Calculated properties

substitutional Na on the Ni site in amorphous Ni50Zr50, averaged over sites; PBEsol on r2SCAN geometries (remark: the same calculation in r2SCAN missed its lab check; a learned potential made the glass; only 1 site gave a value; sites were chosen for an easy hop of the host's atom); activation energy of the vacancy hop relative to Ni's own (barrier difference less binding): -0.62 eV
clean platinum (111) surface, ordered monolayer of the alcohol C4H10O (R-OH → RO* + ½ H2, R = butyl); optB88-vdW on rev-vdW-DF2 geometries (remark: this kind of calculation missed its lab check); packing density with the lowest energy per molecule (out of 3.75, 4.28 and 5): 3.75 molecules/nm²
interstitial Mg in a-SiCN:H with 21 at.% H, net charge +2, mean of per-cell minimum-energy sites; DFT (r2SCAN) (remark: this method missed its lab check; the glass is a bond-switching model; the guest binds to a flaw of the glass in some cells); distance from Mg to its nearest atom: 2.02 Å
monoclinic HfO2, tantalum-tin pair (TaHf–SnHf), charge 0, spin 1/2, about C1 symmetry, nucleus: O with 2 Hf at 2.03 to 2.10 Å and 1 Sn at 2.05 Å, 2.05 Å from the atom with the most spin; DD-PBE0 on HSE06 geometries (remark: this charge is never the stable one); isotropic ¹⁷O hyperfine coupling a: -60.6 MHz; axial ¹⁷O hyperfine coupling b (A∥ = a + 2b): -8.99 MHz; quadrupole coupling eQVzz/h of ¹⁷O: -2.41 MHz; net spin on the atom (in its Voronoi cell): 0.057 electrons
the gas-phase silylation Co(tmeda)Cl2 + SiH2Cl2 → Co(SiHCl2)(tmeda)Cl + HCl, tmeda: tetramethylethylenediamine; PBE0-D3(BJ)//ωB97X-D3(BJ) (remark: not checked against measurements); reaction enthalpy at 298 K: 103.8 kJ/mol
a-InGaZnO4 obtained at a quenching rate of 3 K ps⁻¹, Zn atom (bonded to 4 O; 3.04 Å from the defect) at interstitial H (charge +1; as a hydroxyl; nearest metals Ga at 2.4 Å, Zn at 2.5 Å, In at 2.9 Å, Zn at 3.0 Å and Ga at 3.3 Å); DFT (r2SCAN) (remark: such values missed their lab check; a learned potential made the glass); quadrupole coupling C_Q of ⁶⁷Zn: -16.2 MHz; field-gradient asymmetry η: 0.46
the aqueous cleavage of the Si-Si bond of Si(OH)3-SiF3 (a cluster model of silicon) by water, 3 further explicit waters, in pure water, associative path; ωB97M-V/C-PCM//B3LYP-D4 (remark: this method missed its lab check); Gibbs energy barrier at 25 °C (largest rise from the reactants or any minimum reached first): 57.9 kJ/mol; log10 of the Eyring rate per bond in s⁻¹ (25 °C, in pure water): 2.7
pristine Mo(110), band of the symmetric N-H stretch of NH2 bonded to two Mo (one mode per cell) at the reacting site before the step NH2* → NH* + H* (earlier: NH2 is adsorbed alone), in-plane cell area of 1.1 nm²; rev-vdW-DF2 (remark: not checked against measurements); infrared intensity (per cell, field normal to the surface): 1.0 km/mol
bare W2N(001) crystallizing in the tetragonal β-Mo2N type, ordered monolayer of the thiol C10H5F17S (R-SH → RS* + ½ H2, R = 1H,1H,2H,2H-perfluorodecyl); r2SCAN+rVV10 on rev-vdW-DF2 geometries (remark: this kind of calculation missed its lab check); packing density with the lowest energy per molecule (out of 2.18, 2.73 and 3.64): 2.73 molecules/nm²
SiH2I2 adsorbed on Si-terminated IrSi(011) (axes b < a < c) precovered with 7.6 Si per nm², 1.57 nm² cell; RPBE//rev-vdW-DF2 (remark: the same calculation in rev-vdW-DF2 missed its lab check on clean surfaces); adsorption energy (negative if bound): 0.26 eV
amorphous In-Ga-Zn oxide (In:Ga:Zn = 2:1:3), O atom (bonded to 2 In, 1 Ga and 1 Zn; 3.06 Å from the defect) at an O vacancy (charge 0; the missing O was bonded to 2 In and 1 Zn; nearest metals In at 2.0 Å, Zn at 2.3 Å, In at 2.6 Å, Zn at 2.6 Å and In at 3.0 Å); HSE06 on r2SCAN geometries (remark: such values missed their lab check; a learned potential made the glass; it may ionize in a larger cell); quadrupole coupling C_Q of ¹⁷O: 2.42 MHz
BP (F-43m) with Be on 3.12% of the B sites (1.3×10²¹ cm⁻³), periodic array of neutral dopants, at the undoped r2SCAN lattice, no spin-orbit coupling; TASK on r2SCAN geometries (remark: the same calculation in HSE06 missed its lab check); optical effective mass (undoped host with as many holes in rigid bands): 0.374 m_e; unscreened plasma energy (undoped host with as many holes in rigid bands): 2.22 eV
amorphous gallium zinc oxide with an atomic Ga:Zn ratio of 1:1, O atom (bonded to 2 Ga and 1 Zn; 1.99 Å from the defect) at an O vacancy (charge +2; the missing O was bonded to 2 Ga and 1 Zn; nearest metals Zn at 2.1 Å, Ga at 2.1 Å, Ga at 2.5 Å, Ga at 3.1 Å and Ga at 3.7 Å); HSE06 on r2SCAN geometries (remark: such values missed their lab check; a learned potential made the glass; includes a lasting rearrangement of the glass); quadrupole coupling C_Q of ¹⁷O: -3.66 MHz
the aqueous cleavage of the Si-Si bond of SiF3-Si(GeH3)3 (a cluster model of SiGe) by OH⁻, 3 further explicit waters, etchant at 1 mol/L, associative path; r2SCAN-D4/SMD//B3LYP-D4 (remark: this method missed its lab check); Gibbs energy of the fourth transition state relative to the separated reactants (H transfer, 25 °C): -49.9 kJ/mol; Gibbs energy of the product complex relative to the separated reactants (25 °C): -158.1 kJ/mol
zinc-blende SiGe in F-43m, interstitial vanadium (V, which isn't a vacancy), an ordered alloy, charge 0, spin 1/2, about C3v symmetry, nucleus: Si with 4 Ge at 2.40 Å, 9.93 Å from the atom with the most spin, mean of 3 alike; r2SCAN on HSE06 geometries (remark: the ground state is unsure); net spin on the atom (in its Voronoi cell): 0.000 electrons
cubic In2O3, tellurium replacing oxygen (TeO), net spin moment: 1 μB for charge +3, 0 μB for charge +2, metastable defect configuration for charge +2; DFT (r2SCAN) (remark: it has rearranged away from the named sites; one charge is never the lowest (negative U); the host also self-traps holes; such energies were too low in their lab check); vertical emission energy if radiative (hole capture at charge +2): 0.10 eV
4H-SiC, ruthenium replacing silicon (RuSi), 4H polytype, charge -1, spin 1/2, on the hexagonal site of Si, about Cs symmetry, nucleus: Si with 4 C at 1.85 to 1.90 Å, 3.09 Å from the atom with the most spin, mean of 2 alike; PBEsol on HSE06 geometries; net spin on the atom (in its Voronoi cell): 0.038 electrons
a-SiO2 with OH coverage of 4.1 nm⁻², O atom (in C3H7O2V; bonded to V) of the adsorbed product of the step O-H* + O-VO(OiPr)2* → (O)2VO(OiPr)* + iPrOH (earlier: VO(OiPr)3 binds at O-H and loses OiPr as iPrOH), areal coverage of 0.69 per square nanometer; PBEsol ΔSCF on r2SCAN+rVV10 geometries (remark: not checked against measurements; one small patch, and a learned potential made the glass; the surface is metastable, as it has a lower form; the product may have lower forms); core-level O 1s binding-energy shift (relative to O bonded to V in gaseous VO(OiPr)3): 0.72 eV
GaAs(110) (clean surface), C atom (bonded to 3 H and Al; one of 2 alike) of intact adsorbed AlMe3, areal coverage of 0.74 per square nanometer; HSE06 ΔSCF on r2SCAN+rVV10 geometries (remark: its lab check passed, but had no case like this); core-level C 1s binding energy (from the vacuum level of the adsorbate-free surface, calibrated to one measured line): 288.47 eV
zircon-type ZrSiO4, phosphorus-lanthanum pair (PSi–LaZr), in the q = 0 charge state; DFT (r2SCAN) (remark: such values missed their lab check, which had only other elements); initial-state Zr 3d binding-energy shift from the perfect crystal (one atom 4.5 Å from the defect's centre): 0.15 eV
bare Cu(111) surface, C atom (in C2H5; bonded to 3 H and C; one of 2 alike) of the adsorbed product of the step ZnEt* → Zn* + Et* (earlier: ZnEt2 dissociates at its bond to Et), areal coverage of 1.14 per square nanometer; RPBE ΔSCF on r2SCAN+rVV10 geometries (remark: not checked against measurements; the product may have lower forms); core-level C 1s binding-energy shift (relative to C bonded to 3 H and C in gaseous ZnEt2, after adding the adsorbate-free surface's work function): -1.28 eV
gaseous Si2H5, name: disilanyl radical; G0W0@ωB97X-D3(BJ)//ωB97X-D3(BJ) (remark: not checked against measurements); binding energy of occupied level 7 (counted from the highest, with levels of like energy grouped): 16.5 eV; binding energy of occupied level 8 (counted from the highest, with levels of like energy grouped): 17.0 eV; binding energy of occupied level 9 (counted from the highest, with levels of like energy grouped): 18.6 eV
pristine Rh(111), band of the up-and-down vibration of H bonded to three Rh (one mode per cell) at the reacting site after the step N2H4 → NHNH2* + H* (N2H4 dissociates at a bond to H), in-plane cell area of 1.0 nm²; r2SCAN+rVV10 (remark: such values missed their lab check in r2SCAN+rVV10; the product may have lower forms); harmonic wavenumber: 1107 cm-1; harmonic wavenumber with D in place of H: 783 cm-1
HfZrO4 in #7, silicon-lanthanum pair (SiHf–LaZr), polar orthorhombic phase, Hf and Zr in alternate (001) planes, charge 0, spin 1/2, about C1 symmetry, nucleus: Hf with 7 O at 2.09 to 2.32 Å, 3.44 Å from the atom with the most spin; r2SCAN on HSE06 geometries (remark: a lower, rearranged state exists; the isotropic part lacks core polarization); isotropic ¹⁷⁷Hf hyperfine coupling a: -12.6 MHz; axial ¹⁷⁷Hf hyperfine coupling b (A∥ = a + 2b): 0.35 MHz
wurtzite AlN in #186, vacancy-beryllium pair (VAl–BeAl), charge -1, spin 3/2, about Cs symmetry, nucleus: Al with 4 N at 1.87 to 1.91 Å, 1.87 Å from the atom with the most spin, mean of 2 alike; hybrid DFT (HSE06) (remark: a state with opposed spins is lower; the ground state is unsure; the isotropic part lacks core polarization); principal ²⁷Al hyperfine value (smallest in size): -9.71 MHz; principal ²⁷Al hyperfine value (middle in size): -10.4 MHz; principal ²⁷Al hyperfine value (largest in size): -10.8 MHz
platinum diffusion along the coincidence-site-lattice interface between iridium (111) and titanium-terminated TiN(111), coincidence-site match of 16:13 surface cells, θ = 13.9°, TiN strain 0.8%, 0.8%; DFT (r2SCAN) (remark: this method missed its lab check; an idealized interface; metastable, as the host can rebuild around the defect); migration barrier of the pair of substitutional Pt and a vacancy on Ir sites (along [-101]): 2.33 eV; migration barrier of the pair of substitutional Pt and a vacancy on Ir sites (along [1-21]): 2.33 eV
amorphous gallium zinc oxide with an atomic Ga:Zn ratio of 2:1, Ga atom (bonded to 4 O; to 5 O without the defect; 2.53 Å from the defect) at an O vacancy (charge 0; the missing O was bonded to 2 Ga and 2 Zn; nearest metals Zn at 1.6 Å, Zn at 1.6 Å, Ga at 1.9 Å, Ga at 2.5 Å and Ga at 3.5 Å); DFT (r2SCAN) (remark: such values missed their lab check; a learned potential made the glass); quadrupole coupling C_Q of ⁷¹Ga: 23.4 MHz; field-gradient asymmetry η: 0.54
GaSb (F-43m) with Cd replacing 1.56% of the Ga atoms (2.7×10²⁰ cm⁻³), neutral dopants in a periodic supercell, lattice constants fixed at the undoped r2SCAN+rVV10 values, without SOC; TASK on r2SCAN geometries (remark: not checked against measurements); Fermi level below the valence band edge (undoped host with as many holes in jellium): 0.175 eV
hexagonal CdS, bismuth replacing cadmium (BiCd); hybrid DFT (HSE06); distance from the Bi atom to its nearest neighbour, S (charge +1): 2.67 Å; displacement of the Bi atom from the lattice site (charge +1): 0.03 Å
TiAlN2 in #141, argon in an interstitial position (Ar(i)), Ar replaces N and the displaced N goes off-lattice (lowest-energy site), neighbours 3 Al/5 N/3 Ti; DFT (r2SCAN); Bader charge of Ar: -0.29 e; Bader volume of Ar: 13.3 Å³
protolysis SiF2(CH3)(N(CH3)2) + HF → SiF3N(CH3)2 + CH4 (gas phase); CCSD(T)//ωB97X-D3(BJ); reaction enthalpy at 298 K: -146.6 kJ/mol
the gas-phase ion-pair formation e⁻ + AsCl2(NiPr2) → AsCl(NiPr2)⁺ + Cl⁻ + e⁻; B2GP-PLYP-D3(BJ)//ωB97X-D3(BJ) (remark: not checked against measurements); thermochemical threshold energy at 0 K: 6.22 eV